crystal, case, theory, r(Al–P_leaving) [angstrom]
AlCl2(H2O)-PH2 cluster (model of AlP) at the intermediate of Al-P bond scission by H3O⁺ acid hydrolysis in water, "3 further explicit waters, etchant at 1 mol/L, hydrolysis; at this point: with the bond whole and no new group other than water on the metal", B3LYP-D4/C-PCM, 2.545